Simulation summary

clean rhodium (111) surface, ordered monolayer of the phosphonic acid C10H6F17O3P (R-PO(OH)2 → RPO3* + H2, R = 1H,1H,2H,2H-perfluorodecyl), 2.68 molecules per nm², 1 per cell / rev-vdW-DF2 / number of gauche defects in the chains 0 per cell / ⟨N_bonds⟩ (molecule–surface) 3 per molecule / average O–Rh bond length (molecule–surface) 2.05 angstrom